r2SCAN, of the electrons alone, at long wavelengths gives SrCaCu₄S₄ [P3̄m1, trigonal] a real part of the refractive index of 2.732 and a birefringence of 0.058.

r2SCAN, of the electrons alone, at long wavelengths predicts that K₃₅F₃₉ [P2/m, monoclinic] has a real part of the refractive index of 1.401 and a birefringence of 0.099.

HSE06, of the electrons alone, at long wavelengths predicts that rhombohedral LAO [R3̄c, rhombohedral] has a real part of the refractive index of 2.041 and a birefringence of 0.014. In experiments on LaAlO3 (R-3c), the refractive index is 2 (single crystal, at 611 nm).

HSE06, of the electrons alone, at long wavelengths gives Be3H4ClF [P1] a real part of the refractive index of 1.552 and a birefringence of 0.092.